Calculated properties

Within r2SCAN, tetragonal Sr2Gd5As5O2 (I4/mmm) is found to have a mean atomic volume of 23.7 Å3/atom.
Within r2SCAN, the (0001) surface of Hf4Zr15N20 (P-3m1) is found to have a surface energy of 0.22 J/m^2.
Within r2SCAN, orthorhombic Cu3Al2(511) surface (Cmcm) is found to have an E_vac − EF of 4.68 eV.
wurtzite-derived Mg2SbN3 was studied in DD-r²SCANH with spin-orbit coupling, where its computed bandgap equals 3.36 eV.
Within r2SCAN, hexagonal Ti5Si3C (P63/mcm) is found to have a modulus of elasticity in shear of 118 GPa and a Young's modulus of elasticity of 285 GPa.
Within HSE06, tetragonal Li2BaS2 (I4/mmm) is found to have a computed lowest direct bandgap of 2.95 eV and a computed band-gap energy (incl. SOC) of 2.94 eV.
Within r2SCAN, B2 YIr(221) surface is found to have an E_vac − EF of 3.19 eV.
Within r2SCAN, the (111) surface of Ti16Ru15Ag (Fm-3m) is found to have a surface energy of 2.74 J/m^2.
hexagonal Hf4SiN3(10-12) surface (P63/mmc) was studied in r2SCAN, where its E_vac − EF equals 3.36 eV.
tetragonal Hf3Bi2 (I4/mmm) was studied in optB86b-vdW, where its ΔHf equals -0.12 eV/atom.
Within r2SCAN, the (110) surface of TiWFe4Al2 (I41/amd) (no spin) is found to have a surface energy of 3.24 J/m^2.
orthorhombic RbPt2Ge2(001) surface (Fmmm) was studied in r2SCAN, where its surface energy equals 0.30 J/m^2.
Within r2SCAN, tetragonal Cu17AlP9(211) surface (I-4m2) is found to have a surface energy of 0.84 J/m^2.
Within r²SCAN+rVV10, cubic Sr4Se3S (Pm-3m) is found to have a mass per unit volume of 4.34 g/cm3, a ΔE vs. competing phases of 10 meV per atom and a crystal binding energy relative to isolated atoms of 4.77 eV/atom.
Experimentally, CO2 (cubic, Pa-3) has a density of 1.56 g/cm³ (194 K). Within r²SCAN+rVV10, CO2 (R-3m) is found to have a mass per unit volume of 1.80 g/cm3, a ΔE vs. competing phases of 14 meV per atom and a crystal binding energy relative to isolated atoms of 5.84 eV/atom.
monoclinic ScTi5N6 (C2/m) was studied in r2SCAN, where its mean atomic volume equals 9.7 Å3/atom.
Within r²SCAN+U, triclinic Ba4Ni3Cr(P2O7)4 (P1) (remark: the magnetic order is undecided) is found to have a max. atomic moment of 2.98 Bohr magnetons, a μ0M of 0.12 T and an energy gain of the FM state over the most stable alternative spin configuration of -2 meV per magnetic atom.
Within r2SCAN, orthorhombic Ba2NbVC2N2 (Pmma) is found to have a mass per unit volume of 5.91 g/cm3, a ΔE vs. competing phases of 114 meV per atom, a crystal binding energy relative to isolated atoms of 5.77 eV/atom and a DOS at EF of 0.10 per eV per atom.
Within r2SCAN, Zr2AsN2 (P-3m1) is found to have a ΔHf of -1.50 eV/atom.
orthorhombic Cu3VSe4 (Pmn21) was studied in r2SCAN, where its mean atomic volume equals 21.1 Å3/atom.
Within r2SCAN, orthorhombic Cs3ScAs2(010) surface (Ibam) is found to have a surface energy of 0.13 J/m^2.
BeF2 (Cmcm) was studied in r2SCAN, where its total magnetic moment per atom equals 0.00 Bohr magnetons per atom.
Within r2SCAN, the (201) surface of InGaZrSn4O13 (C2/m) (remark: may be polar) is found to have a surface energy of 1.27 J/m^2.
Within r2SCAN, tetragonal Ru2NbO6 (P-421m) is found to have a mass per unit volume of 6.57 g/cm3, a crystal binding energy relative to isolated atoms of 5.79 eV/atom and a DOS at EF of 0.165 per eV per atom.
Within HSE06, NaNdGa4Se8 (Fddd) (remark: 4f levels left out) is found to have a computed lowest direct bandgap of 2.39 eV.
Within r²SCAN+rVV10, trigonal Cd2Zn (P-3m1) is found to have a ΔHf of 0.09 eV/atom.
monoclinic KMnW2O8 (C2/c) was studied in r2SCAN, where its computed bandgap equals 1.40 eV.
Within r2SCAN, orthorhombic Zn2GaTaN4 (Pbca) is found to have a mass per unit volume of 7.32 g/cm3, a ΔE vs. competing phases of 29 meV per atom and a crystal binding energy relative to isolated atoms of 4.76 eV/atom.
Within r2SCAN, orthorhombic MgZnSiO4 (Imma) is found to have a modulus of elasticity in shear of 93 GPa and a Young's modulus of elasticity of 239 GPa.
In the lab, RuO4 (phase not stated) shows a formation enthalpy of -241 kJ/mol (298 K). Within r2SCAN, cubic RuO4 (I-43m) is found to have a ΔHf of -0.67 eV/atom.
monoclinic ScCo7Ga16 (C2/m) was studied in r2SCAN, where its mass per unit volume equals 6.98 g/cm3, its crystal binding energy relative to isolated atoms equals 3.61 eV/atom and its DOS at EF equals 0.314 per eV per atom.
hexagonal CdGa3As3Te (P63mc) was studied in r2SCAN, where its modulus of elasticity in shear equals 31 GPa and its Young's modulus of elasticity equals 78 GPa.